Task: estimate the LDA result for a neutral F interstitial in YSc3In2N6 (P3m1) (48-atom cell, from the pure elements) (remark: doubtful: it includes the strain energy of another functional's geometry).
Answer: formation enthalpy -1.11 eV

Q: What does MACE-MPA-0 (machine-learned potential) give for a neutral As monovacancy (VAs) (4-fold site) in Y2Ni4ZnAs3 (#115) (30-atom supercell, elemental reference states)?
A: The formation enthalpy is 2.68 eV.

Q: What does PET-OMAD-S+D3(BJ) (machine-learned potential) give for a neutral Ga monovacancy (VGa) (site 4 of 5) in In2Ga5P4As3 (#8) (28-atom supercell, elemental reference states)?
A: The formation enthalpy is 3.86 eV.

Q: What does PBEsol give for a neutral W vacancy (next to 2 Mo and 6 Ta) in Ta5W6Mo (Immm) (24-atom cell, from the pure elements)?
A: The formation enthalpy is 3.64 eV.

Task: estimate the PBEsol result for a neutral As-on-Ga antisite (AsGa) (site 2 of 3) in In3Ga3N4As2 (#156) (36-atom supercell, elemental reference states).
Answer: formation enthalpy 2.02 eV

Task: estimate the AM05 result for a neutral Pd-on-Sb antisite (PdSb) (site 2 of 3) in Sr2CaPd3Sb4 (#115) (30-atom supercell, elemental reference states) (remark: doubtful: it includes the strain energy of another functional's geometry).
Answer: formation enthalpy 0.80 eV

Q: What does r2SCAN+D3(BJ)-ATM give for a neutral Al monovacancy (VAl) in BaAg2AlSe4 (#23) (32-atom supercell, elemental reference states)?
A: The formation enthalpy is 4.57 eV.

Task: estimate the PBEsol result for a neutral Te monovacancy (VTe) in Cd3STe2 (#44) (30-atom supercell, elemental reference states).
Answer: formation enthalpy 2.35 eV

Task: estimate the r2SCAN result for a neutral Hf monovacancy (VHf) in Hf2TiTaN (#123) (40-atom supercell, elemental reference states).
Answer: formation enthalpy 4.41 eV

Q: What does PET-OMat-S (machine-learned potential) give for a neutral Cr monovacancy (VCr) in Ta2CrRu (#225) (32-atom supercell, elemental reference states)?
A: The formation enthalpy is 1.71 eV.

Q: What does PBEsol give for a neutral Nb-on-In antisite (NbIn) in NbIn (#139) (supercell of 24 atoms, under niobium-rich conditions)?
A: The formation enthalpy is 0.98 eV.

Task: estimate the PBEsol result for a neutral C interstitial in HfTa2Nb3N6 (P-6m2) (48-atom cell, from the pure elements).
Answer: formation enthalpy 5.23 eV